Calculated properties

compound & case & theory & remark & onset temperature of the ALD window in a scan from 50 to 400 °C [°C] \\
\hline
three-step thermal Rh ALD on Rh(211) (Rh(acac)(COD) → O$_{2}$ → H$_{2}$) & doses: 10 Pa for 2 s then 100 Pa for 10 s then 100 Pa for 10 s, with 5 s purges, acac: acetylacetonate, cod: 1,5-cyclooctadiene & a mean-field microkinetic model on r2SCAN+rVV10//rev-vdW-DF2 (worse than guessing on published processes) & this model missed its lab check; every site acts as a step edge in the model; the precursor already loosens a ligand as it lands; the model has no sink for the precursor's carbon, so any that stays limits growth; saturation is unsure, as dense layers rebuild the surface; the slab's lower magnetic state isn't used & 175 \\
ruthenium thermal ALD on Ru(0001), precursor Ru(CO)$_{5}$, second reactant HI, third reactant H$_{2}$ & doses: 10 Pa for 2 s then 100 Pa for 10 s then 100 Pa for 10 s, with 5 s purges & a mean-field microkinetic model on r2SCAN+rVV10//rev-vdW-DF2 (worse than guessing on published processes) & this model missed its lab check; the model has no sink for the precursor's carbon, so any that stays limits growth; near this end, growth that counts as self-limited may still rise with the dose & 125 \\
thermal ALD of W on W(110) from WBr5, then SiH4 & doses: 10 Pa for 2 s then 100 Pa for 10 s, with 5 s purges & a mean-field microkinetic model on r2SCAN+rVV10//rev-vdW-DF2 (worse than guessing on published processes) & this model missed its lab check; near this end, a gap in growth may be false, as a full layer can jam in the model & 225 \\
thermal ALD cycle Ir(CH$_{2}$CHCH$_{2}$)$_{3}$ / purge / N$_{2}$H$_{4}$ / purge for Ir on Ir(100) & doses: 10 Pa for 2 s then 100 Pa for 10 s, with 5 s purges & a mean-field microkinetic model on rev-vdW-DF2 (worse than guessing on published processes) & this model missed its lab check; the model has no sink for the precursor's carbon, so any that stays limits growth; saturation is unsure, as dense layers rebuild the surface; rests on which adsorbates are assumed to crowd each other; the precursor may go on decomposing, so the real window may end far lower; the film may be impure & 325 \\